At the rVV10 level, triclinic C56H62Sn2 (P-1, #2) shows a computed smallest direct gap of 1.283 eV.